Simulation summary

crystal; case; functional; remark; result
amorphous In-Ga oxide (In:Ga = 1:1); "Ga atom (bonded to 4 O; 3.83 Å from the defect) at interstitial H (charge +1; as a hydroxyl; nearest metals In at 2.4 Å, Ga at 2.4 Å, Ga at 2.5 Å, In at 2.6 Å and In at 3.8 Å)"; DFT-r2SCAN; "such values missed their lab check; a learned potential made the glass"; "NQCC C_Q for Ga-71 16.8 MHz; η_Q 0.68"
amorphous In-Ga-O with In:Ga = 1:5; "Ga atom (bonded to 4 O; 3.85 Å from the defect) at interstitial H (charge -1; as a hydroxyl; nearest metals Ga at 2.2 Å, Ga at 2.3 Å, Ga at 2.3 Å, Ga at 2.6 Å and Ga at 2.7 Å)"; HSE06 on r²SCAN geometries; "such values missed their lab check; a learned potential made the glass; metals trap two of the electrons, and in HSE06 such forms are almost never as stable as charge +1; includes a lasting rearrangement of the glass"; NQCC C_Q for Ga-71 -17.0 MHz
amorphous In-Ga oxide (In:Ga = 1:2); "Ga atom (bonded to 4 O; 3.42 Å from the defect) at an O vacancy (charge +2; the missing O was bonded to 2 In and 1 Ga; nearest metals Ga at 2.0 Å, In at 2.1 Å, In at 2.5 Å, In at 3.0 Å and In at 3.2 Å)"; LAK on r²SCAN geometries; "such values missed their lab check; a learned potential made the glass; the sign means little, as η is near 1"; NQCC C_Q for Ga-71 14.8 MHz
amorphous Ga-Zn oxide (Ga:Zn = 5:1); "Ga atom (bonded to 4 O; 2.53 Å from the defect) at interstitial H (charge +1; as a hydroxyl; nearest metals Ga at 2.4 Å, Ga at 2.4 Å, Ga at 2.4 Å, Ga at 2.5 Å and Ga at 2.9 Å)"; LAK on r²SCAN geometries; "such values missed their lab check; a learned potential made the glass"; NQCC C_Q for Ga-71 -8.4 MHz
amorphous Ga-Zn oxide (Ga:Zn = 1:2); Ga atom (bonded to 4 O at 1.82 to 1.85 Å), defect-free, quenched sample 4; HSE06 on r²SCAN geometries; "such values missed their lab check; a learned potential made the glass"; NQCC C_Q for Ga-71 7.8 MHz
In-Ga-Zn oxide (amorphous, 1:3:2 metal atomic ratio); "Ga atom (bonded to 4 O; 3.96 Å from the defect) at an O vacancy holding one H (charge +1; as H on metal; the missing O was bonded to 2 Ga and 1 Zn; nearest metals Ga at 1.8 Å, Zn at 2.0 Å, Ga at 2.8 Å, Zn at 3.3 Å and Ga at 3.5 Å)"; HSE06 on r²SCAN geometries; "such values missed their lab check; a learned potential made the glass; includes a lasting rearrangement of the glass"; NQCC C_Q for Ga-71 16.9 MHz
amorphous Ga-Zn-O with Ga:Zn = 1:1; "Ga atom (bonded to 4 O; 3.47 Å from the defect) at an O vacancy holding one H (charge -1; as H on metal; the missing O was bonded to 2 Ga and 1 Zn; nearest metals Ga at 1.2 Å, Ga at 1.7 Å, Zn at 2.7 Å, Ga at 3.5 Å and Zn at 3.6 Å)"; LAK on r²SCAN geometries; "such values missed their lab check; a learned potential made the glass; metals trap two of the electrons"; NQCC C_Q for Ga-71 -19.2 MHz
amorphous form of Ga2O3; Ga atom (bonded to 5 O at 1.85 to 2.01 Å), pristine, quenched model 6; DFT-r2SCAN; "such values missed their lab check; a learned potential made the glass"; "NQCC C_Q for Ga-71 -18.0 MHz; η_Q 0.57"
amorphous Ga-Zn-O with Ga:Zn = 2:1; "Ga atom (bonded to 4 O; 3.89 Å from the defect) at an O vacancy holding two H (charge 0; as two H on metals; the missing O was bonded to 2 Ga and 1 Zn; nearest metals Ga at 1.7 Å, Zn at 1.8 Å, Ga at 2.1 Å, Ga at 3.0 Å and Ga at 3.3 Å)"; HSE06 on r²SCAN geometries; "such values missed their lab check; a learned potential made the glass"; NQCC C_Q for Ga-71 9.7 MHz
In-Ga-Zn oxide (amorphous, 1:4:1 metal atomic ratio); "Ga atom (bonded to 5 O; 3.66 Å from the defect) at an O vacancy holding two H (charge 0; as two H on metals; the missing O was bonded to 3 Ga; nearest metals Ga at 2.1 Å, Ga at 2.3 Å, Ga at 2.9 Å, Zn at 3.0 Å and Ga at 3.2 Å)"; DFT-r2SCAN; "such values missed their lab check; a learned potential made the glass; includes a lasting rearrangement of the glass"; "NQCC C_Q for Ga-71 -11.6 MHz; η_Q 0.47"
amorphous In-Ga-Zn oxide (In:Ga:Zn = 3:2:1); "Ga atom (bonded to 4 O; 2.44 Å from the defect) at interstitial H (charge -1; as a hydroxyl; nearest metals Ga at 2.4 Å, In at 2.8 Å, In at 3.0 Å, In at 3.2 Å and Ga at 3.2 Å)"; LAK on r²SCAN geometries; "such values missed their lab check; a learned potential made the glass; it may ionize in a larger cell; metals trap two of the electrons, and in HSE06 such forms are almost never as stable as charge +1; includes a lasting rearrangement of the glass"; NQCC C_Q for Ga-71 21.8 MHz
amorphous Ga-Zn-O with Ga:Zn = 1:5; Ga atom (bonded to 4 O at 1.82 to 1.87 Å), pristine, quenched model 7; HSE06 on r²SCAN geometries; "such values missed their lab check; a learned potential made the glass; the sign means little, as η is near 1"; NQCC C_Q for Ga-71 8.3 MHz